DFT results

arsenic triselenide (R-3m, No. 166)
functional: HSE06 + spin-orbit coupling
undoped conductivity over relaxation time (600 K): 0.0064 ×10¹⁸ per Ω m s
undoped conductivity over relaxation time (900 K): 0.14 ×10¹⁸ per Ω m s

YAgSn2Se4 (P2/m, No. 10)
functional: HSE06 + spin-orbit coupling
undoped conductivity over relaxation time (600 K): 0.0013 ×10¹⁸ per Ω m s
undoped conductivity over relaxation time (900 K): 0.053 ×10¹⁸ per Ω m s